Simulation summary

According to PBE, cubic Co2FeSi in Fm-3m has a magnetic moment of 1.35 μB per atom. Measurements on it find a saturation moment per atom of 1.5 μB (L2_1 Heusler).
According to PBE, NbTi3O8 in C2/m (+2.4% biaxial strain in the (001) plane) has a magnetic moment of 0.07 μB per atom.